Simulation summary

## splitting of MoO(OH)Br$_{2}$* into co-products MoOBr$_{2}$* and OH* on the (111) face of molybdenum
harmonic transition-state theory on RPBE//rev-vdW-DF2 results
log10 of the forward rate constant in s⁻¹ (200 °C): 10.7
log10 of the forward rate constant in s⁻¹ (300 °C): 11.1
log10 of the forward rate constant in s⁻¹ (400 °C): 11.4
log10 of the backward rate constant in s⁻¹ (300 °C, per site at unit coverages): 5.7

## bond-breaking step RuO$_{3}$* → RuO$_{2}$* + O* on oxygen-precovered ruthenium (0001), 9.8 O nm⁻², 1.02 nm² of surface per periodic cell
harmonic transition-state theory on r2SCAN+rVV10//rev-vdW-DF2 results
remark: the same calculation in rev-vdW-DF2 missed its lab check on clean surfaces' barriers
log10 of the forward rate constant in s⁻¹ (200 °C): 8.3
log10 of the forward rate constant in s⁻¹ (300 °C): 9.2
log10 of the forward rate constant in s⁻¹ (400 °C): 9.9
log10 of the backward rate constant in s⁻¹ (300 °C, per site at unit coverages): 7.0